Simulation summary

- amorphous InGaZnO4, Zn atom (bonded to 4 O; 2.79 Å from the defect) at interstitial H (charge -1; as H on metal; nearest metals Ga at 1.7 Å, Zn at 1.7 Å, Zn at 2.8 Å, Ga at 3.1 Å and Zn at 3.2 Å): LAK on r2SCAN geometries (remark: such values missed their lab check; a learned potential made the glass; usually not the lowest form at this charge) QCC C_Q for Zn-67 -21.5 MHz